formula; symmetry; case; expt.; functional; remark; result
IrCu2Al3; Cmmm; neutral Ir vacancy, 24-atom cell, from the pure elements; -; PET-MAD-S 1.6 (machine-learned potential); -; E_f 1.87 eV
Fe1 Ni2(100) surface; I4/mmm; film thickness 6.3 Å; -; DFT-PBE; -; "avg. NN distance rNN 2.422 Å; height difference between the highest and lowest nuclei in the film 4.841 Å; smallest interatomic separation 2.414 Å"
Bi1 Sb5 Te9; P1; neutral Bi-on-Sb antisite (site 4 of 5), pure-element reservoirs, 30-atom supercell; -; r²SCAN+rVV10; doubtful: it includes the strain energy of another functional's geometry; E_f -0.33 eV
Cd3 S2 Se3 Te1 Zn3; Cm; -; -; DFT-PBE; -; directionally averaged hole effective mass (harmonic mean) 0.266 m_e
La1 Mn1 Si2; Cmcm; Ce on the La site, -1% biaxial strain in the (010) plane, 1/8 doping; -; SevenNet-0 (machine-learned potential); -; substitution energy E_sub -0.09 eV
Hf1 O8 Ti3; Immm; -; -; HSE03; -; "calculated largest spacing between adjacent energy levels near the Fermi level 3.195 eV; calculated occupied-unoccupied gap 3.195 eV"
anatase-type SnO2; I41/amd; (001) surface, 20.8 Å film; SnO2 (rutile, P42/mnm): work function 4.9 eV (nominal, varies with doping and surface); DFT-PBE; -; vacuum work function 6.37 eV
alpha-Si3N4; P31c; Ga on the Si site (site 2 of 2), sublattice concentration 1/12; -; PBE+D3(BJ); doubtful: it includes the strain energy of another functional's geometry; substitution energy E_sub 3.85 eV
S2 Se2 Ta1 W1; P3m1; Sb on the Se site (next to 3 W), sublattice concentration 1/8; -; r²SCAN+rVV10; -; density of states N(E) averaged over approximately EF ± 0.4 eV 0.542 states/eV per atom
Lu1 S6 V1; Pm; nanosheet, 2 monolayers; -; PBE+D3(BJ); -; "avg. NN distance rNN 2.276 Å; vertical height h between the lowest and highest atoms 15.20 Å; mean interlayer d-spacing 9.030 Å"
Cl2 Pb1; Fm-3m; neutral Pb vacancy, 24 atoms per supercell; -; DFT-PBEsol; doubtful: the moment doesn't fit the electron count, so bands are partly filled on this k-mesh; "total spin moment per cell 1.579 Bohr magnetons; largest single-site spin moment (m_max) 0.118 Bohr magnetons"
Al1 In1 O3; R3m; -; -; PBE+D3(BJ); -; "lattice parameter along the a axis 3.257 Å; unit cell dimension c 18.05 Å"